[GGA-PBEsol] GeSi11 in Cm, (001) biaxial strain, ε = +1.2%: direction-averaged hole mass mh (harmonic mean) = 0.199 m0
[GGA-PBEsol] NaH in Fm-3m: direction-averaged hole mass mh (harmonic mean) = 1.409 m0
[GGA-PBE] LuPb2TaO6 in R3: direction-averaged hole mass mh (harmonic mean) = 1.119 m0
[GGA-PBEsol] Sc2TaVO8 in I-4, (001) biaxial strain, ε = -3% (remark: doubtful): direction-averaged hole mass mh (harmonic mean) = 2.001 m0
[MS2] defect chalcopyrite HgGa2Se4 in I-4, +0.75% uniaxial strain along [001]: direction-averaged hole mass mh (harmonic mean) = 0.272 m0
[GGA-PBEsol] Au3TaSe2Te2 in Cmm2: direction-averaged hole mass mh (harmonic mean) = 0.295 m0, VRH shear modulus G = 17.86 GPa, Young's modulus (Voigt–Reuss–Hill average) = 45.48 GPa, Voigt-Reuss-Hill Poisson ratio ν_VRH = 0.274, speed of sound (longitudinal, polycrystalline) = 2.569 km/s
[PBE+D3] BaO6BrCl in Cc, +0.8% biaxial strain in the (010) plane (remark: doubtful): direction-averaged hole mass mh (harmonic mean) = 5.896 m0
[DFT-LDA] Li2TaNbO6 in R-3: direction-averaged hole mass mh (harmonic mean) = 1.642 m0